Q: What does DFT-HSE06 give for rhodium at a substitutional site (Rh$_\text{Si}$) in diamond cubic silicon (charge 0, spin 1/2, about C3v symmetry, nucleus: Rh with 4 Si at 2.30 to 2.34 Å, part of the defect, 2.34 Å from the atom with the most spin) (remark: transition-metal guests' couplings missed their lab check; sensitive to the k-mesh; the orbital term is left out, and may be large)?
A: The principal ¹⁰³Rh hyperfine value (smallest in size) is 17.8 MHz, the principal ¹⁰³Rh hyperfine value (middle in size) is 17.8 MHz, the principal ¹⁰³Rh hyperfine value (largest in size) is -37.3 MHz and the core-polarization part of the isotropic ¹⁰³Rh hyperfine coupling is 2.42 MHz.